Simulation summary

| Formula | Space group | System | Method | Remark | Result |
|---|---|---|---|---|---|
| MnPd14Au | P4/mmm | Cd substituting for Pd (site 3 of 5), 1 in 28 | hybrid DFT (HSE06) | doubtful | net magnetic moment of the simulation cell (spin only) 17.45 μ_B |
| AgCN4H4 | P-1, #2 | neutral H interstitial, 40-atom supercell | r2SCAN+D3(BJ) | - | net magnetic moment of the simulation cell (spin only) 1 μ_B |
| wurtzite-stannite copper zinc tin sulfide | - | substitutional Bi impurity at the S site (site 3 of 3), site fraction 1/16 | DFT (LDA) | doubtful | net magnetic moment of the simulation cell (spin only) 0.000 μ_B; largest on-site spin moment 0.000 μ_B |
| CsAlTe2 | C2/c, #15 | substitutional P impurity at the Te site, site fraction 1/24 | DFT (LDA) | - | net magnetic moment of the simulation cell (spin only) 1 μ_B; largest on-site spin moment 0.695 μ_B |
| Ba3Hf2O7 | I4/mmm, #139 | substitutional vanadium impurity at the Hf site, site fraction 1/4 | PBEsol+U | doubtful | net magnetic moment of the simulation cell (spin only) 1 μ_B |
| La2SiO5 | P21/c | Bi substituting for Si, 1 in 4 | AM05 | - | net magnetic moment of the simulation cell (spin only) 0.999 μ_B; largest on-site spin moment 0.319 μ_B |
| zircon-type ZrSiO4 | - | substitutional Lu impurity at the Zr site, site fraction 1/8 | DFT (r2SCAN) | doubtful: the moment doesn't fit the electron count, so bands are partly filled on this k-mesh | net magnetic moment of the simulation cell (spin only) 0.717 μ_B; largest on-site spin moment 0.036 μ_B |
| double perovskite strontium aluminum niobate | - | substitutional As impurity at the O site, site fraction 1/24 | DFT (r2SCAN) | - | net magnetic moment of the simulation cell (spin only) 1 μ_B; largest on-site spin moment 0.341 μ_B |